First-principles data

Cr2PtCu (P4/mmm); PBEsol+DMFT (remark: doubtful: the run may have ended in a false, metastable or unconverged electronic or spin state); maximum PM-phase persistent d-shell moment 2.684 μ_B; largest instantaneous d-electron local moment 3.196 μ_B